Simulation summary

Formula  Symmetry  Method  Compression modulus [GPa]
Ca2Bi2O7  C2/m, no. 12  PET-OMat-S (machine-learned potential)  67
LaYAg2  P4/mmm, no. 123  DFT-PBEsol  66
La2AsTe  R-3m  DFT (LDA)  71
Sc2N  P63mc  PET-MAD-S 1.6 (machine-learned potential)  91
Sc3TiCu4  P4/mmm  MACE-MPA-0 (machine-learned potential)  85
Ta8Au  I4/mmm, no. 139  EAM (force field)  177
TiAgAu  I4mm, no. 107  MACE-MPA-0 (machine-learned potential)  140
Zr2MoCu  Fm-3m  PET-OMAD-S (machine-learned potential)  141
MgCuInTe2S  Cm  MACE-MPA-0 (machine-learned potential)  46
SrAuO2  P4/mmm  PET-OMAD-S (machine-learned potential)  102
FeIn3  P42/mnm, no. 136  PET-OMat-S (machine-learned potential)  76
MoPd3  Pmmn  DFT-PBEsol  242